formula & method & remark & log10 k (k in s⁻¹) for crossing the sheet's penetration barrier at 25 °C, starting from the landing site & log10 k (k in s⁻¹) for crossing the sheet's penetration barrier at 400 °C, starting from the landing site \\
\hline
one N atom on suspended 1H-MoS$_2$ monolayer with a closest-spaced top–bottom pair of S vacancies & transition-state theory on rev-vdW-DF2 on r2SCAN+rVV10 geometries & not checked against measurements; bonds of the sheet break open; only between two bound sites, not for getting free; leaving the opening costs more; rough, by a factor of ten or more; no tunnelling & 8.1 & 10.9 \\